First-principles data

HSE06+D3 run on Ga2Ag2Te3Se in C2, monoclinic finished: formation energy = -0.4 eV/atom
r2SCAN meta-GGA run on Bi2MgSnO6 in R3 finished: formation energy = -1.8 eV/atom
r2SCAN meta-GGA run on Ag2BaO2 in I4_1/amd, tetragonal finished: formation energy = -1.3 eV/atom
r2SCAN meta-GGA run on CdK4P2 in R-3m, rhombohedral finished: formation energy = -0.5 eV/atom
r²SCAN+rVV10 run on Hg2CdTe3 in Cc finished: formation energy = -0.3 eV/atom
r2SCAN meta-GGA run on Pd4Ca3Si4 in Immm, orthorhombic finished: formation energy = -0.8 eV/atom
r²SCAN+rVV10 run on ZrSeS in P3m1 finished: formation energy = -1.7 eV/atom
r2SCAN meta-GGA run on gamma-phase Zn11Ni2 finished: formation energy = -0.2 eV/atom